When RbMn8As4Te2 in I4/mmm is calculated with r²SCAN, the magnetization M is 0.00 Bohr magnetons per atom.

When MgZnSb4 in F222 is calculated with HSE06, the computed minimum direct band gap is 1.14 eV.